DFT results

Within r2SCAN, Ba2AuZn6Al (space group No. 12) is found to have a plasma frequency of 3.08 eV, a rms Fermi velocity of 4.46 ×10⁵ m/s, a resistivity times mean free path of 24.7 ×10⁻¹⁶ Ω m², a lowest plasma frequency of 2.50 eV, a highest plasma frequency of 3.42 eV and a resistivity times mean free path along best axis of 21.0 ×10⁻¹⁶ Ω m².
C28H26N4O6 (space group No. 2) was studied in r2SCAN+rVV10, where its mean Bader charge (C) equals 0.25 e, its mean Bader charge (H) equals 0.22 e, its mean Bader charge (O) equals -1.27 e and its mean Bader charge (N) equals -1.27 e.
Fr3TlO2 (space group P21/m) was studied in r2SCAN+rVV10, where its volume equals 33.1 Å³/atom.
Zr2Sb (space group No. 12) was studied in r2SCAN, where its mean Bader basin volume (Zr) equals 18.2 Å³ and its mean Bader basin volume (Sb) equals 31.6 Å³.
Ba2Eu2Sb2O (space group No. 139) was studied in r2SCAN+rVV10, where its plasma frequency equals 0.56 eV, its rms Fermi velocity equals 2.32 ×10⁵ m/s, its resistivity times mean free path equals 486 ×10⁻¹⁶ Ω m², its lowest plasma frequency equals 0.38 eV, its highest plasma frequency equals 0.63 eV and its resistivity times mean free path along best axis equals 433 ×10⁻¹⁶ Ω m².
Within r2SCAN, Gd2Ir2Cu (space group Immm) is found to have a wavelength (dip in reflectance) of 460 nm and a reflectance (dip in reflectance) of 47 %.
Within r2SCAN+U shifted to the HSE06 gap, SrW2O6 (space group No. 12) is found to have a refractive index at 589 nm (at 14° from c) of 2.00, a refractive index at 589 nm (along b) of 2.54 and a refractive index at 589 nm (at 16° from a) of 2.98.
CsUTe2 (space group No. 194) was studied in HSE06, where its calculated least direct gap equals 1.17 eV.